Within optB88-vdW, Rb2K2ZnBi2 in R-3m is found to have a me* of 0.17 m0. cubic Mn3Ga in Fm-3m was studied in MACE-MPA-0 (machine-learned potential), where its average volume per atom equals 12.4 Å³/atom. TaRuCu3Pt in Cc was studied in BLYP, where its electronic DOS in a window of about ±0.4 eV centered on the Fermi energy equals 0.712 states/eV per atom. Within OFR2, RuCo2Ni in Cm (+4.5% biaxial strain in the (010) plane) is found to have an electronic DOS in a window of about ±0.2 eV centered on the Fermi energy of 1.279 states/eV per atom, an average vF of 2.587 10⁵ m/s, a spin polarisation in the vicinity of the Fermi level of -35.30 % and a largest local magnetic moment (spin contribution) of 1.773 μ_B. W3Mo2N5 in Cm (-1% biaxial strain in the (001) plane) was studied in DFT-r2SCAN, where its average volume per atom equals 10.1 Å³/atom. calcium ferrite-type CaAl2O4 (at 12 GPa) was studied in DFT-PBEsol, where its me* equals 0.80 m0. Pb3SeO6 in R-3 was studied in AM05, where its calculated energy gap equals 1.50 eV. Within DFT-HSE06, Cs2TiI3Cl3 in Fmm2 is found to have a calculated smallest valence-to-conduction band gap at the same k-point of 1.964 eV. Within DFT-HSE06, Ta3Pd2 in I4/mmm (remark: doubtful: it includes the strain energy of another functional's geometry) is found to have a formation energy of -0.40 eV per atom. Within r2SCAN+D3(BJ), PdN2F14 in I4/m (+4.5% biaxial strain in the (001) plane) is found to have an average volume per atom of 12.7 Å³/atom. Within optPBE-vdW, Hf3Zr3PtPd in R3 is found to have an average volume per atom of 20.3 Å³/atom. tetragonal perovskite SrHfO3 (+1.5% uniaxial strain along [110]) was studied in r2SCAN0, where its calculated energy gap equals 6.71 eV. As measured, unstrained SrHfO3 (cubic perovskite, Pm-3m) has a band gap of 6.1 eV. Within PBEsol+U, langasite Ba3Fe3Si2TaO14 (spins up-up-down) is found to have a calculated energy gap of 2.37 eV. Within LAK, Zr5Cu3 in P4/mmm (+1.5% biaxial strain in the (001) plane) is found to have an electronic DOS in a window of about ±0.2 eV centered on the Fermi energy of 0.884 states/eV per atom. HfAl4C5 in R-3m was studied in SevenNet-l3i5 (machine-learned potential), where its average volume per atom equals 10.3 Å³/atom. CmO2 in Fm-3m was studied in rMS-RPBEl, where its net spin moment equals 2.00 Bohr magnetons per atom. Within DFT-PBEsol, MgCd5Se3Te3 in Pm is found to have a hole effective mass mh* harmonically averaged over directions of 0.178 m0. Within HISS, PrNiSi in P4/nmm is found to have an electronic DOS in a window of about ±0.2 eV centered on the Fermi energy of 0.525 states/eV per atom, a spin polarisation in the vicinity of the Fermi level of 15.78 % and a largest local magnetic moment (spin contribution) of 2.044 μ_B. Within PBEsol+DMFT, W2Ru7Co in P3m1 (+6.75% shear strain between [1-100] and [0001]) is found to have a largest long-lived d-shell local moment in the paramagnetic state of 0.357 μ_B, a max. d-shell μ_inst of 1.579 μ_B and a quasiparticle mass enhancement factor m*/mb of 1.260. Within MS1, AuSnSb in P2_13 (+3% biaxial strain in the (001) plane, other dimensions held) is found to have an electronic DOS in a window of about ±0.4 eV centered on the Fermi energy of 0.453 states/eV per atom. C28H14Cl2N4 in P-1 was studied in M06-SX, where its calculated energy gap equals 0.48 eV. Cs3TaSeTe3 in R3m was studied in DFT-r2SCAN, where its softest optical mode frequency at q = 0 (negative if unstable) equals 28.28 1/cm. Within DFT-r2SCAN, SnGeAs2 in I-42d (remark: doubtful: it relaxed to a cell whose proportions differ from the given one's by over 8%) is found to have a formation energy of 0.16 eV per atom. Within SevenNet-l3i5 (machine-learned potential), Nb2Ru in I4/mcm is found to have an incompressibility of 181 GPa. Zn3CuS4 in P-43m was studied in HSEsol, where its calculated energy gap equals 0.00 eV. Within DFT-HSE06, NbS in P-6m2 (-0.75% uniaxial strain along [1-100]) is found to have an electronic DOS in a window of about ±0.2 eV centered on the Fermi energy of 0.509 states/eV per atom, an average vF of 6.863 10⁵ m/s, an E_strain of 0.577 meV per atom and an applied uniaxial stress (σ > 0 for tension) of -1.780 GPa. Cs2TlCl5 in I4mm (+1.5% uniaxial strain along [110]) was studied in WC, where its hole effective mass mh* harmonically averaged over directions equals 2.510 m0. Within BEEF-vdW, Sr3Zn3SeTeS4 in C2 is found to have an average volume per atom of 25.5 Å³/atom. CaLaPd2As2 in P-3m1 was studied in PBEsol+SOC, where its electronic DOS in a window of about ±0.2 eV centered on the Fermi energy equals 0.322 states/eV per atom. Within LDA+U, LaTi2FeO6 in R3 is found to have a net spin moment of 0.33 Bohr magnetons per atom. Sc2CoGa in P4/mmm was studied in DFT-HSE06, where its net spin moment equals 0.29 Bohr magnetons per atom. Within DFT-r2SCAN, LaGe in Cmcm is found to have an electronic DOS in a window of about ±0.2 eV centered on the Fermi energy of 0.625 states/eV per atom.